Calculated properties

With DFT (r2SCAN), we obtain for Cs2AgAs in Cmcm a cell length a of 11.18 Å, a lattice parameter b of 8.185 Å, a unit-cell edge length c of 6.468 Å, a density of 5.036 g/cc, an average nearest-neighbour interatomic distance of 3.154 Å and an avg. distance from Cs to its 15 NNs of 4.020 Å.